[hybrid DFT (HSE06)] WMoSi3C5 in R3m, P substituting for C (next to 1 Mo and 3 Si), 1 in 20 (remark: doubtful: it includes the strain energy of another functional's geometry): ΔE_sub = 0.20 eV
[SevenNet-0 (machine-learned potential)] SnLa2O in P4/nmm, (100) face, 9.4 Å thin film: specific surface energy = 0.76 J/m²
[HSE06+D3(BJ)] OsNaOCl4 in C2/m, two-dimensional (2D) nanosheet, 2-layer (remark: doubtful): largest local magnetic moment (spin contribution) = 0.984 μB
[PET-MAD-S 1.6 (machine-learned potential)] LaCd3MgSr3 in I4/mmm: Hill shear modulus = 18.01 GPa, Young's modulus E in the Hill approximation = 44.85 GPa, largest normal-mode wavenumber at the simulation cell's Brillouin-zone center = 182.8 1/cm, energy of mixing ΔE_mix (reference states: Sr3Mg4La and Sr3Cd4La, both in space group P4/mmm) = -1.526 meV/atom, νH = 0.245, longitudinal sound speed in the polycrystalline material = 3.308 km s⁻¹